According to LDA (VWN), 1T-WS2 in P-3m1 (remark: doubtful: it includes the strain energy of another functional's geometry) has a relative energy vs. the 2H polytype of 303.6 meV atom⁻¹.

According to MACE-MPA-0 (machine-learned potential), 1T-niobium diselenide (remark: doubtful: it includes the strain energy of another functional's geometry) has a relative energy vs. the 2H polytype of 29.99 meV atom⁻¹.